Calculated properties

r2SCAN run on Si: the Si(001) surface with 2 Ge and 3 H added, structure 1ad580 finished: energy from the start = -0.15 eV